Within r2SCAN meta-GGA, Ge at the Cu/TaN coincidence phase boundary, (111) plane of Cu against the Ta-terminated (0001) plane of WC-type TaN (preferred site, area per solute 0.66 nm², surface cell ratio 4:3, relative rotation 30°, residual TaN strain -0.6% / -0.6%) (remark: an idealized interface, with no sites tried inside the TaN) is found to have a shortest Ge-Cu distance from the solute of 2.37 angstrom, a shortest Ge-Ta distance from the solute of 2.81 angstrom, a Ge solute charge from Bader analysis of -0.35 e and a volume of the Voronoi polyhedron around the Ge solute of 12.5 Å3.
The band of the O-H stretch of OH bonded to Hf and Si (one mode per cell) at the reacting site after the step La-O-H* + HfCl4 → La-O-HfCl3* + HCl (earlier: LaCp3 binds at O-H and loses Cp as CpH, then H2O replaces the grafted group's Cp with OH, releasing CpH (twice)) on hydroxylated (101) face of α-cristobalite SiO2 with 4.9 OH nm⁻² present as single silanols (1.6 nm² supercell) was studied in r2SCAN+rVV10 (remark: not checked against measurements; the product may have lower forms), where its IIR per cell (E ⊥ surface) equals 8.5 km/mol.